When the (001) surface of monoclinic V5Se2S2 (C2/m) (19.3 Å thin film) is calculated with DFT-PBEsol, the density of states N(E) averaged over approximately E_F ± 0.2 eV is 0.837 states/eV per atom. When orthorhombic TaNb2Mo3 (Cmmm) is calculated with DFT-PBEsol, the Debye temperature (elastic) is 357.3 K.